Sn₂Ge₈S₂TeSe₇ (space group Pm) by r2SCAN (remark: doubtful: it includes the strain energy of another functional's geometry) -> mixing energy relative to SnGe₄SSe₄ and SnGe₄STe₄ in the R3m structure 4.608 meV/atom